TiI4 adsorbed on Si(111), with one H on each top Si atom, coverage 0.87 per nm², intact by ωB97M-V//r2SCAN+rVV10 (remark: not checked against measurements) => adsorption energy (negative if bound) -0.56 eV
O₃ adsorbate on a substrate-free MoSe₂ monolayer, molecular adsorbate, areal density 0.66 nm⁻² by HSE06-D3//r2SCAN+rVV10 (remark: not checked against measurements; the gap nearly closes, so it's sensitive to the cell and method) => adsorption energy (negative if bound) -0.20 eV
Si₂Cl₆(ads) on Si-terminated t-MoSi₂(112) (Cl precoverage = 6.5 nm⁻²), in-plane cell area 1.24 nm² by optB88-vdW//rev-vdW-DF2 (remark: the same calculation in rev-vdW-DF2 missed its lab check on clean surfaces; the surface itself rearranges; may include a further rebuilding of the surface) => adsorption energy (negative if bound) -0.72 eV, change in adsorption energy from the clean surface (positive if weaker) 0.01 eV
Si₂H₆ on I/Mo(321) at an I precoverage of 5.4 atoms/nm², in-plane cell area 1.11 nm² by optB88-vdW//rev-vdW-DF2 (remark: the same calculation in rev-vdW-DF2 missed its lab check on clean surfaces; the layer rearranges into a higher form than its reference, and a lower one may exist; an adsorbed state may be short-lived; it may split as it lands) => adsorption energy (negative if bound) -0.72 eV, change in adsorption energy from the clean surface (positive if weaker) 1.81 eV
pyridine adsorbed on hydroxylated monoclinic ZrO2(-111), with 2.3 terminal OH, 2.3 bridging OH and 2.3 H2O per nm², molecular adsorbate, areal density 0.75 nm⁻² by rev-vdW-DF2//r2SCAN+rVV10 (remark: not checked against measurements) => adsorption energy (negative if bound) -1.19 eV
Al(CH₃)BrCl on Al-terminated D0₂₃-ZrAl₃(110) by r2SCAN+rVV10//rev-vdW-DF2 (remark: the same calculation in rev-vdW-DF2 missed its lab check) => adsorption energy (negative if bound) -2.09 eV, formation energy (against Al(s), HBr(g), CH4(g), HCl(g) and H2(g)) -3.64 eV
GaEt3 adsorbed on bare hexagonal La2O3(0001), molecular adsorbate, areal density 0.83 nm⁻² by r2SCAN+rVV10 (remark: not checked against measurements) => adsorption energy (negative if bound) -1.82 eV
CH3CH(CH3)OH adsorbed on Ru(0001) precovered with 1.3 dmpd per nm², 1.59 nm² cell, dmpd: 2,4-dimethylpentadienyl by r2SCAN+rVV10//rev-vdW-DF2 (remark: the same calculation in rev-vdW-DF2 missed its lab check on clean surfaces) => adsorption energy (negative if bound) -0.93 eV
Si3H8 adsorbed on Si-terminated IrSi(011) (axes b < a < c) precovered with 4.4 PF3 per nm², in-plane cell area 1.57 nm² by rev-vdW-DF2 (remark: this method missed its lab check on clean surfaces) => adsorption energy (negative if bound) -0.40 eV
SiCl₄ on Mo₃Si(110) with Si termination and an Br precoverage of 7.4 per nm², in-plane cell area 1.35 nm² by RPBE//rev-vdW-DF2 (remark: the same calculation in rev-vdW-DF2 missed its lab check on clean surfaces) => adsorption energy (negative if bound) 0.19 eV, change in adsorption energy from the clean surface (positive if weaker) -0.11 eV
iPr-dad adsorbed on Al-terminated NiAl(100), iPr-dad: 1,4-diisopropyl-1,4-diazabutadiene by rev-vdW-DF2 (remark: this method missed its lab check) => adsorption energy (negative if bound) -4.16 eV, formation energy (against CH4(g), NH3(g) and H2(g)) 4.13 eV
acetylacetone (enol) adsorbed on β-Si3N4(10-10) with 4.5 NH2 and 4.5 NH per nm², molecular adsorbate, areal density 0.76 nm⁻² by rev-vdW-DF2//r2SCAN+rVV10 (remark: not checked against measurements; at best metastable, as a reacted form is lower in r2SCAN+rVV10) => adsorption energy (negative if bound) -0.78 eV